With r2SCAN, we obtain for interstitial Nb diffusion in cubic HfN [Fm-3m, cubic] a Q_B(Nb, TS) from Bader charge analysis of 0.82 e, a μ(Nb) at the transition state of 0 μ_B, a relaxation volume at the saddle point of 28.2 Å^3, a d_min(Nb-N) at the TS of 1.90 angstrom and a d_min(Nb-Hf) at the TS of 2.35 angstrom.
With r2SCAN, we obtain for Nb on Ni's site in NiSi [Pnma] a Bader charge on Nb of 0.86 e, a μ(Nb) of 0 μ_B, an Ω_rel of 11.6 Å^3, a nearest Nb–Si separation of 2.42 angstrom and a nearest Nb–Ni separation of 2.66 angstrom.
With r2SCAN, we obtain for interstitial Nb diffusion in cubic WN [Pm-3m, cubic] a niobium Bader net charge in the minimum-energy state of 1.76 e, a magnetic moment of Nb in the lowest-energy state of 0 μ_B, a defect-induced volume change upon relaxation, lowest-energy state of 8.8 Å^3 and a shortest Nb-N distance in the lowest-energy state of 2.16 angstrom.
With r²SCAN+rVV10, we obtain for one Nb atom on free-standing monolayer 1T-SnS2 with one S vacancy in the upper face (where it lands from above) a Bader charge of Nb of 1.20 e, a Hirshfeld spin moment of Nb of 0.87 μ_B, a total spin moment of the cell of 1 μ_B, a closest Nb–S distance of 2.35 angstrom and a closest Nb–Sn distance of 2.71 angstrom.
Calculations on the point defect Nb_Si in orthorhombic IrSi [Pnma, orthorhombic] with r2SCAN yield a Bader charge on Nb of 1.62 e, a μ(Nb) of 0 μ_B, an Ω_rel of 7.8 Å^3, a nearest Nb–Ir separation of 2.49 angstrom and a nearest Nb–Si separation of 2.85 angstrom.
With r²SCAN+rVV10, we obtain for lone niobium atom on a free-standing one-layer 1T-HfSe2 membrane with two Se vacancies, one in each face and as near each other as possible (where it lands) a Bader charge of Nb of 0.08 e, a closest Nb–Se distance of 2.56 angstrom and a closest Nb–Hf distance of 2.78 angstrom.
With r2SCAN, we obtain for an added Nb atom in orthorhombic RhSi [Pnma, orthorhombic] (having taken the site of one Rh, which it pushed off) a Bader charge on Nb of 1.22 e, a μ(Nb) of 0 μ_B, an Ω_rel of 26.3 Å^3, a nearest Nb–Rh separation of 2.45 angstrom and a nearest Nb–Si separation of 2.53 angstrom.